Computed values

GGA-PBEsol predicts that MgCd2ZnSe4 in P-42m has an average electron effective mass of 0.10 m₀.
r2SCAN+rVV10 gives Mo8Cr in I4/mmm a volume of 15.1 Å3/atom.
SevenNet-l3i5 (machine-learned potential) gives UCu₂Si₂ in P4/nmm (+3% biaxial (100) strain at constant perpendicular cell length) an E_strained − E_unstrained of 24.09 meV atom⁻¹ and a mean in-plane stress σ∥ (positive = tensile) of 7.604 GPa.
AM05 predicts that YBO₂Se in Cmc2₁ (ε_[010] = +2.4%, uniaxial) (remark: doubtful) has a reciprocal of the direction-averaged inverse hole effective mass of 0.687 m₀.
LAK predicts that RbOsF₆ in R3̄m has a magnetization M of 0.38 Bohr magnetons per atom.
HSE gives Sr₂Ca₂AsBiO in I4mm a theoretical E_gap of 1.55 eV.
PET-OMAD-S (machine-learned potential) gives Y₅SiS₄ in I4/m an incompressibility of 89 GPa.
DFT-LDA gives L12 TiCo₃ (ε = +1.5% along [111], all other strain components zero) an average DOS within approximately ±0.2 eV of the Fermi level of 1.491 states/eV per atom, an average Fermi velocity of 2.233 10⁵ m/s and a largest local spin magnetic moment μ_spin of 0.017 μ_B.
HSE gives CaCu₂GeSe₄ in I4̄ an E_onset (α = 10 μm⁻¹) of 2.179 eV, a R(589 nm) of 26.49 %, an index of refraction at 589 nm of 3.079, an imaginary refractive index (589 nm) of 0.339, an index of refraction at 193 nm of 2.168 and an imaginary refractive index (193 nm) of 1.544.
vdW-DF-C09 gives LiScRhPt in F4̄3m a theoretical E_gap of 0.00 eV.
GGA-PBEsol predicts that K2UF6 in P-62m has a largest local spin magnetic moment μ_spin of 1.671 μ_B.
GGA-PBEsol predicts that Cr₃FeCo₄ in I4/mmm (+3% isotropic strain within the (001) plane) (remark: doubtful) has an average DOS within approximately ±0.4 eV of the Fermi level of 1.101 states/eV per atom, a largest local spin magnetic moment μ_spin of 2.132 μ_B, an E_strained − E_unstrained of 19.94 meV atom⁻¹, a mean in-plane stress σ∥ (positive = tensile) of 9.950 GPa and a degree of spin polarisation around EF of -4.08 %.
r²SCAN gives Fe4Pt3Mn in Pmmm an incompressibility of 185 GPa.
HSE gives Ti₃Ir in Immm an incompressibility of 178 GPa.
Stillinger-Weber (force field) predicts that HgZn₄S₂Te₃ in Cm (remark: without LO-TO splitting) has a highest optical phonon frequency at Γ of 424 cm-1.
TASK predicts that Ag₂MgSiO₄ in I4̄ (at 8 GPa) has an average electron effective mass of 0.43 m₀.